crystal  symmetry  method  result
NbSeS  Pm, no. 6  r²SCAN+D3(BJ)  ρ 5.501 g/cm3; mean nearest-neighbor separation 2.500 Å; lattice constant a 5.892 Å; cell length b 3.415 Å; lattice parameter c 12.43 Å; conventional unit-cell parameter β 100.2 degrees
BeAsP  Pna21, no. 33  HSE06  ρ 3.573 g/cm3; mean nearest-neighbor separation 2.178 Å; lattice constant a 8.840 Å; cell length b 4.914 Å; lattice parameter c 4.918 Å; average Be-site bond length (4 nearest neighbors) 2.206 Å